Calculated properties

Formula  Symmetry  Case  Theory  E_strain [meV atom⁻¹]  τ [GPa]
WZrK2O6  P4/mmm, tetragonal  applied [110]–[001] shear of +4.5%  PET-OMat-S (machine-learned potential)  6.452  3.343